Calculated properties

At the HISS level, an O vacancy near the interface of SiO2 on relaxed Si0.25Ge0.75(001) (4.0 Å into the amorphous SiO2 from interface 1, at a site bonded to 2 Si) (remark: one site in one model; one charge is only metastable; not converged with the cell's size; the same calculation in HSE06 missed its lab check) shows a (+2/+1) charge transition level above the VBM of Si0.25Ge0.75 of -0.64 eV and a (+2/0) charge transition level above the VBM of Si0.25Ge0.75 of -1.63 eV.